Simulation summary

| Formula | Space group | Case | Method | Remark | Result |
|---|---|---|---|---|---|
| Na atom dissolved interstitially in amorphous Si₂N₂O | - | total charge +1, EF halfway between the band edges, sample mean over cells with the metal at each cell's lowest-energy site | PBEsol on r2SCAN geometries | not checked against measurements; a learned potential made the glass; the guest binds to a flaw of the glass in some cells | solution energy relative to bulk Na -1.36 eV; solution energy relative to a free Na atom -2.52 eV |
| single Pt adatom on free-standing graphene containing a reconstructed V2(555-777) divacancy | - | - | RPBE on r2SCAN+rVV10 geometries | the same calculation in r2SCAN+rVV10 missed its lab check | binding energy at the most stable site, relative to the free atom (positive = bound) 1.95 eV; ETS (through-sheet penetration, free atom = 0) 1.35 eV; energy at the most stable site relative to an adatom on the pristine sheet -0.86 eV; energy at the top of the pass-through path measured from the adatom state on the pristine monolayer 2.44 eV |
| silicon | - | substitutional platinum dopant neighboring an oxygen interstitial, charge -1, spin 1/2, about Cs symmetry, nucleus: Si with 4 Si at 2.35 to 2.37 Å, 3.81 Å from the atom with the most spin, mean of 2 alike | r2SCAN on HSE06 geometries | sensitive to the k-mesh | spin-up minus spin-down electron count in the atom's Voronoi cell 0.038 electrons |
| gas-phase fragmentation of MoCl₂Br₃⁺ to Br⁺ and neutral MoCl₂Br₂ | - | - | ωB97M-V//ωB97X-D3(BJ) | not checked against measurements; a ground state's spin is unsure | 0 K dissociation energy 3.45 eV |
| α-cristobalite SiO₂(101) surface with 4.9 single silanol groups per nm² | - | C atom (in C8H11O2Si; bonded to 3 H and O; one of 2 alike) of the adsorbed product of the step O-H* + SiPh(OMe)3 → O-SiPh(OMe)2* + MeOH, areal coverage of 0.61 per square nanometer | HSE06 ΔSCF on r2SCAN+rVV10 geometries | its lab check passed, but had no case like this; the product may have lower forms | C 1s core ionization energy (relative to the vacuum level of the surface with no adsorbate, calibrated using one experimental peak) 292.22 eV |
| gaseous AsCl2(NHMe) | - | name: dichloro(methylamino)arsine | binary-encounter-Bethe (BEB) theory on Hartree-Fock orbitals with an ωB97M-V threshold | not checked against measurements | 70 eV total electron ionisation (EI) cross-section 14.6 Å²; 100 eV total electron ionisation (EI) cross-section 14.0 Å²; 200 eV total electron ionisation (EI) cross-section 10.9 Å²; 500 eV total electron ionisation (EI) cross-section 6.30 Å²; 1000 eV total electron ionisation (EI) cross-section 3.78 Å² |
| uncovered (110) face of tungsten | - | C atom (in C2H5O; bonded to 3 H and C) of reacted Si(OEt)4 (split into C6H15O3Si (on W) and C2H5O (on W)), areal coverage of 0.88 per square nanometer | r2SCAN+rVV10 | other products may be lower | interatomic distance between bonded C and H atoms 1.09 Å; C–C bond length 1.51 Å; height relative to the topmost heavy atom of the surface before adsorption 3.8 Å |
| rutile titanium dioxide | P4₂/mnm | zinc interstitial, at the chemical-potential limit giving the lowest formation energy, Δμ(Zn) = 0 eV (elemental reference) | r2SCAN with HSE06 band edges | a lower state may be missing; not checked against measurements | E_form at the VBM (q = +2) -4.23 eV; midgap formation energy -0.85 eV |
| amorphous InGaZnO4 | - | O atom (bonded to 4 Zn; 2.97 Å from the defect) at an O vacancy holding one H (charge +1; as H on metal; the missing O was bonded to 1 In, 1 Ga and 1 Zn; nearest metals Ga at 2.0 Å, Zn at 2.0 Å, In at 2.5 Å, Zn at 3.2 Å and In at 3.4 Å) | r2SCAN | such values missed their lab check; a learned potential made the glass | C_Q (e²qQ/h) of ¹⁷O 1.89 MHz; electric-field-gradient (EFG) asymmetry η 0.58 |
| SiF₃CH₃* → SiF₂CH₃* + F* step on the Ni-terminated δ-Ni₂Si(100) slab (axes b < a < c) | - | - | RPBE//rev-vdW-DF2 | the saddle is mainly another motion than the bond's breaking | transition-state energy referenced to the vapor-phase reactant 1.39 eV |
| amorphous In2O3 | - | O atom (neighbours In at 2.15 Å (which has 6 O), In at 2.18 Å (5 O), In at 2.23 Å (4 O), In at 2.43 Å (5 O); 2.9 Å from the defect) at an O vacancy (charge +1; the missing O was bonded to 3 In; nearest metals In at 1.9 Å, In at 2.0 Å, In at 2.9 Å, In at 3.6 Å and In at 3.7 Å) | HSE06 on r2SCAN geometries | a learned potential made the glass; it may ionize in a larger cell; this form is never the stable one in HSE06 | local s spin magnetization inside the PAW sphere 0.006 electrons; p-electron spin moment of the atom within its PAW sphere 0.043 electrons |
| Mn + Sn system (two neutral atoms in free space) | - | head-on impact, CM-frame energies, lowest electronic state obtained | scalar-relativistic Hartree-Fock | not checked against measurements | distance of closest approach r0 at E = 1000 eV 0.613 Å; distance of closest approach r0 at E = 3000 eV 0.4353 Å |
| amorphous indium gallium zinc oxide with an atomic ratio of In:Ga:Zn = 1:1:2 | - | O atom (bonded to 1 In, 1 Ga and 2 Zn; 3.02 Å from the defect) at interstitial H (charge -1; as a hydroxyl; nearest metals In at 2.5 Å, In at 2.6 Å, In at 2.8 Å, Zn at 2.8 Å and Ga at 3.0 Å) | LAK on r2SCAN geometries | such values missed their lab check; a learned potential made the glass; metals trap two of the electrons, and in HSE06 such forms are almost never as stable as charge +1; includes a lasting rearrangement of the glass | C_Q (e²qQ/h) of ¹⁷O -1.12 MHz |
| gas-phase dissociation SeCl(SMe)⁻ → Se(SMe) + Cl⁻ | - | - | ωB97M-V//ωB97X-D3(BJ) | not checked against measurements | 0 K dissociation energy 0.46 eV |
| hydrogenated amorphous silicon, with 10% H | - | - | DD-PBE0 on r2SCAN+rVV10 cells | a learned potential made the glass | computed band gap measured between the tail-state edges 1.51 eV |
| SiO2 on relaxed Si0.75Ge0.25(001) | - | Si atom (bonded to 1 O at 1.67 Å, 2 Si at 2.36 to 2.37 Å and 1 Ge at 2.40 Å; 1.0 Å into the Si0.75Ge0.25 from the interface) in a stack | r2SCAN ΔSCF on HSE06 geometries | atoms' shifts narrowly missed their lab check; one small model of the interface; the alloy is an ordered stand-in; the frozen core made Si's shifts 12% too large in test molecules | EB − ⟨EB⟩ for Si 2p (average taken inside the Si₀.₇₅Ge₀.₂₅) 0.94 eV |
| CH3C(C)(CH3)NH2 adsorbed on Ir(111) | - | - | rev-vdW-DF2 | - | net adsorbate charge (Bader partitioning of the electron density) -0.08 e; work function change upon adsorption at one adsorbate per 1.03 nm² -1.42 eV; maximum harmonic vibrational wavenumber of the adsorbate 3417 cm^-1 |
| PSG with a 1:8 P:Si atomic ratio (modeled as Si₃₂P₄O₇₄) | - | reaction P-O + H2O → P-OH + H-O of one molecule with one P-O bond, mean of representative bonds, n = 3 | r2SCAN on r2SCAN+rVV10 geometries | barely checked against measurements; the glass is a bond-switching model; probably about 0.2 eV too low, to judge by coupled cluster on molecules; the H passes by way of another atom; at some sites a higher saddle may lie on the way; at some sites it includes the molecule's move from another atom, where it may react more easily | activation energy Ea from the lowest-energy pre-reaction state at the bond 1.76 eV |
| the aqueous reaction H2O + Si(GeH3)2(SiH3)(SiH2OH) → SiH2(OH)2 + SiH(GeH3)2(SiH3) | - | undissociated molecules at 1 mol/L in pure water, no explicit solvent | r2SCAN-D4/SMD//B3LYP-D4 | checked against only a few measurements | ΔG at 25 °C -95.9 kJ/mol |
| reaction Mo((CH3)3CN)Cl* → MoCl* + (CH3)3CN* on Mo(110) | - | - | optB88-vdW//rev-vdW-DF2 | the same calculation in rev-vdW-DF2 missed its lab check; the saddle is mainly another motion than the bond's breaking | activation energy (Ea) relative to the adsorbed reactant state 0.59 eV |
| gallium phosphide | - | germanium at the gallium position, charge +1, defect conc. 1E20 cm-3, w/o free-carrier scattering | HSE06 (partly with r2SCAN force constants) + T-matrix and Boltzmann transport | the same calculation in r2SCAN missed its lab check on dopants that give free carriers; the defect's scattering is probably a little low | loss of lattice thermal conductivity (LTC) at room temperature 8.3 %; defect-induced thermal resistivity at room temperature 0.79 m K/kW |
| reaction CH₃CO* + O* → CH₂CO* + OH* on the Ni(111) surface | - | - | optB88-vdW//rev-vdW-DF2 | the same calculation in rev-vdW-DF2 missed its lab check; the barrier may be too low, as DFT didn't follow the whole path | activation barrier from reactants adsorbed at infinite separation 1.15 eV |
| clean (111) facet of Cu | - | full inhibitor layer of (dimethylamino)dimethyl(octyl)silane (bound by SiMe2(nOct)(NMe2) → SiC12H28N* + ½ H2), lateral cell area 1.48 nm², 1.3 molecules per square nanometre | r2SCAN+rVV10 | - | work function 3.48 eV |
| gas-phase ion-pair formation e⁻ + TiCpH3 → TiH3⁺ (rearranged) + Cp⁻ + e⁻ | - | - | B2GP-PLYP-D3(BJ)//ωB97X-D3(BJ) | not checked against measurements | minimum energy thermochemically required for the reaction at 0 K 9.33 eV |